crystal	symmetry	functional	isotropic aggregate VS [km s⁻¹]	Debye temperature (elastic) [K]
orthorhombic lithium zinc germanate	Pmn2_1	DFT (PBEsol)	3.212	484.0